{"compound": "clean GaAs(110), strained by +3.0% in its plane", "system": "neutral In atom on Ga's site, 1.44 nm² cell", "method": "RPBE//r2SCAN+rVV10", "remark": "r2SCAN+rVV10 missed its lab check", "energy change on moving the atom from the sixth layer to the top layer [eV]": -0.18, "segregation energy, 6th atomic layer → 2nd atomic layer (negative = favourable) [eV]": -0.10, "ΔE_seg from layer 6 to layer 3, negative when the atom prefers layer 3 [eV]": -0.02, "energy of the atom in the fourth layer relative to the sixth layer [eV]": 0.00}
{"compound": "clean (110) surface of AlSb", "system": "neutral Be atom on Al's site, 1.61 nm² cell", "method": "r2SCAN+rVV10", "remark": "this method missed its lab check; may include the trapping of the dopant's carrier", "energy change on moving the atom from the sixth layer to the top layer [eV]": -0.16, "segregation energy, 6th atomic layer → 2nd atomic layer (negative = favourable) [eV]": 0.04, "ΔE_seg from layer 6 to layer 3, negative when the atom prefers layer 3 [eV]": -0.01, "energy of the atom in the fourth layer relative to the sixth layer [eV]": -0.01}
{"compound": "clean (10-10) surface of InN", "system": "neutral As atom on N's site, 1.61 nm² cell", "method": "RPBE//r2SCAN+rVV10", "remark": "r2SCAN+rVV10 missed its lab check", "energy change on moving the atom from the sixth layer to the top layer [eV]": -2.23, "segregation energy, 6th atomic layer → 2nd atomic layer (negative = favourable) [eV]": -0.50, "ΔE_seg from layer 6 to layer 3, negative when the atom prefers layer 3 [eV]": -0.45, "energy of the atom in the fourth layer relative to the sixth layer [eV]": -0.05}
{"compound": "clean (110) surface of GaSb", "system": "neutral N atom on Sb's site, 1.58 nm² cell", "method": "HSE06-D3(BJ)//r2SCAN+rVV10", "remark": "r2SCAN+rVV10 missed its lab check", "energy change on moving the atom from the sixth layer to the top layer [eV]": -0.92, "segregation energy, 6th atomic layer → 2nd atomic layer (negative = favourable) [eV]": -0.66, "ΔE_seg from layer 6 to layer 3, negative when the atom prefers layer 3 [eV]": -0.01, "energy of the atom in the fourth layer relative to the sixth layer [eV]": -0.10}
{"compound": "+3.0% biaxially strained clean GaAs(110)", "system": "neutral P atom on As's site, 1.44 nm² cell", "method": "rev-vdW-DF2//r2SCAN+rVV10", "remark": "r2SCAN+rVV10 missed its lab check", "energy change on moving the atom from the sixth layer to the top layer [eV]": 0.18, "segregation energy, 6th atomic layer → 2nd atomic layer (negative = favourable) [eV]": 0.00, "ΔE_seg from layer 6 to layer 3, negative when the atom prefers layer 3 [eV]": 0.02, "energy of the atom in the fourth layer relative to the sixth layer [eV]": 0.00}
{"compound": "clean (110) surface of InAs", "system": "neutral Te atom on As's site, 1.57 nm² cell", "method": "rev-vdW-DF2//r2SCAN+rVV10", "remark": "r2SCAN+rVV10 missed its lab check; may include the trapping of the dopant's carrier", "energy change on moving the atom from the sixth layer to the top layer [eV]": -0.54, "segregation energy, 6th atomic layer → 2nd atomic layer (negative = favourable) [eV]": -0.05, "ΔE_seg from layer 6 to layer 3, negative when the atom prefers layer 3 [eV]": -0.01, "energy of the atom in the fourth layer relative to the sixth layer [eV]": 0.13}
{"compound": "clean GaSb(110)", "system": "neutral Si atom on Ga's site, 1.58 nm² cell", "method": "rev-vdW-DF2//r2SCAN+rVV10", "remark": "r2SCAN+rVV10 missed its lab check", "energy change on moving the atom from the sixth layer to the top layer [eV]": -0.35, "segregation energy, 6th atomic layer → 2nd atomic layer (negative = favourable) [eV]": -0.12, "ΔE_seg from layer 6 to layer 3, negative when the atom prefers layer 3 [eV]": -0.10, "energy of the atom in the fourth layer relative to the sixth layer [eV]": 0.03}